Within PBEsol, a Ga dopant on a Cd site (next to 6 S) in ordered CdS0.75Te0.25 in R-3m (1/16 substitution) is found to have a density of states within about 0.4 eV of the Fermi level of 0.152 states/eV per atom.
Within r2SCAN, Ga6PN2As3 in P31m is found to have a density of states within about 0.4 eV of the Fermi level of 0.045 states/eV per atom and an energy of mixing from Ga2PAs and Ga2NAs in the P3m1 structure of -19.57 meV/atom.
A Bi dopant on a Se site in WTaS2Se2 in P-6m2 (1/8 substitution) was studied in r2SCAN+D3(BJ) (remark: doubtful: the cells may differ in a second way, such as a distortion that only some of them made, so their differences needn't come from the stated change), where its density of states within about 0.4 eV of the Fermi level equals 0.431 states/eV per atom.
A S dopant on a N site in MoN in P63/mmc (1/16 substitution) was studied in PBE, where its density of states within about 0.4 eV of the Fermi level equals 0.469 states/eV per atom.
Within LAK, InAg in P-6m2 is found to have a density of states within about 0.4 eV of the Fermi level of 0.304 states/eV per atom.
Within LDA, a Co dopant on a Ni site in Al3Cu2Ni in P2/m (1/4 substitution) is found to have a density of states within about 0.4 eV of the Fermi level of 0.240 states/eV per atom.
Within PBE+D3(BJ), VMoW2S8 in Pmm2 is found to have a density of states within about 0.4 eV of the Fermi level of 0.235 states/eV per atom.
Sn2Au7Rb2Cs2 in R3m was studied in PBE, where its density of states within about 0.4 eV of the Fermi level equals 0.259 states/eV per atom.
Within r2SCAN, Sn2Ag3Au3 in P-6m2 (remark: doubtful) is found to have a density of states within about 0.4 eV of the Fermi level of 0.254 states/eV per atom.
A neutral C monovacancy (site 1 of 2) in Ge2SiC in Cm (simulation box of 32 atoms) was studied in optB88-vdW, where its density of states within about 0.4 eV of the Fermi level equals 0.183 states/eV per atom.
An Al dopant on a Ge site (next to 1 Ge and 3 Sn) in ordered Ge0.75Sn0.25 in P3m1 (1/27 substitution) was studied in PBEsol, where its density of states within about 0.4 eV of the Fermi level equals 0.134 states/eV per atom.
Within r2SCAN, NbTi2TaO8 in Pmmm is found to have a density of states within about 0.4 eV of the Fermi level of 0.425 states/eV per atom, a spin polarisation near the Fermi level of 56.36 % and a largest spin moment on one atom of 0.475 μB.
Within vdW-DF-cx, ScBiFe2O6 in R3 (remark: not the ground state; doubtful: the average over energy may be far from the value at the Fermi level itself, and can even change the other way) is found to have a density of states within about 0.4 eV of the Fermi level of 0.316 states/eV per atom and a spin polarisation near the Fermi level of -11.86 %.
A Ta dopant on a vanadium site in CrVCSi in R3m (doped with 25% tantalum) was studied in r2SCAN, where its density of states within about 0.4 eV of the Fermi level equals 0.513 states/eV per atom, its spin polarisation near the Fermi level equals 9.50 %, its net spin moment of the cell equals 10.87 μB and its largest spin moment on one atom equals 2.656 μB.
A neutral Mo monovacancy (site 1 of 2) in ReMo3S8 in Imm2 (simulation box of 24 atoms) was studied in optB88-vdW, where its density of states within about 0.4 eV of the Fermi level equals 0.464 states/eV per atom.
Within PBEsol, a neutral In monovacancy (site 2 of 2) in GaIn2Sb3 in P3m1 (simulation box of 24 atoms) is found to have a density of states within about 0.4 eV of the Fermi level of 0.400 states/eV per atom.
FeAl3Co4 in Im-3m was studied in r2SCAN, where its density of states within about 0.4 eV of the Fermi level equals 0.368 states/eV per atom, its spin polarisation near the Fermi level equals 43.25 % and its largest spin moment on one atom equals 2.853 μB.
The neutral O interstitial in C15 Zn2Hf in Fd-3m (simulation box of 24 atoms) was studied in r2SCAN, where its density of states within about 0.4 eV of the Fermi level equals 0.662 states/eV per atom.
face-centered cubic Au was studied in PBEsol (remark: doubtful: the k-mesh, or the interpolation on it, may be too coarse), where its density of states within about 0.4 eV of the Fermi level equals 0.259 states/eV per atom.
Within r2SCAN, pyrite-type NiS2 in Pa-3 is found to have a density of states within about 0.4 eV of the Fermi level of 0.741 states/eV per atom.
Within TPSS, a neutral Se vacancy (next to 2 Sn and 1 Ti) in TiSnSe2Te2 in Pm (24-atom cell) is found to have a density of states within about 0.4 eV of the Fermi level of 0.455 states/eV per atom.
Within PBE, Ge3ZnO4 in Cmmm is found to have a density of states within about 0.4 eV of the Fermi level of 0.065 states/eV per atom.
A S dopant on a C site (next to 3 Ge and 1 Si) in GeSi3C in P1 (1/6 substitution) was studied in PBEsol, where its density of states within about 0.4 eV of the Fermi level equals 0.144 states/eV per atom.
Sb substituting for Sn in TiSnS2Se2 in P2/m (1 in 4) was studied in rev-vdW-DF2, where its density of states within about 0.4 eV of the Fermi level equals 0.324 states/eV per atom.
A Sb dopant on a Ge site (next to 3 Ni and 3 Pt) in Ni4Pt3Ge3Si in P3m1 (doped with 11.1% antimony) was studied in LDA, where its density of states within about 0.4 eV of the Fermi level equals 0.374 states/eV per atom.
Within PW91, a Pb dopant on a Ti site (site 1 of 2) in ordered Zr0.25Ti0.75N in C2/m (doped with 16.7% lead) is found to have a density of states within about 0.4 eV of the Fermi level of 0.349 states/eV per atom.
Within LDA, Ga4S3Te3 in Cm is found to have a density of states within about 0.4 eV of the Fermi level of 0.274 states/eV per atom.
Within PW91, Pd3Bi2Se2 in C2/m is found to have a density of states within about 0.4 eV of the Fermi level of 0.344 states/eV per atom.
Within optB86b-vdW, ZrTa4C5 in C2/m is found to have a density of states within about 0.4 eV of the Fermi level of 0.295 states/eV per atom.
Within PBE+D3(BJ), MoNbS4 in P-6m2 (with +3% equibiaxial strain applied parallel to (0001)) (remark: doubtful) is found to have a density of states within about 0.4 eV of the Fermi level of 0.378 states/eV per atom.
Within r2SCAN, C15 Pt2Na in Fd-3m (remark: doubtful) is found to have a density of states within about 0.4 eV of the Fermi level of 0.363 states/eV per atom.
Within optB88-vdW, a neutral S monovacancy (site 3 of 5) in Pt3SeS5 in P3m1 (simulation box of 36 atoms) is found to have a density of states within about 0.4 eV of the Fermi level of 0.216 states/eV per atom.